According to rev-vdW-DF2, (CH3)3CNH2 adsorbed on Ru(0001) precovered with 1.9 (Cp) per nm² (1.59 nm² cell) has a net Bader charge on the adsorbate of 0.06 e, a work function change on adsorption of -0.47 eV and a highest harmonic wavenumber of the adsorbate of 3313 cm-1.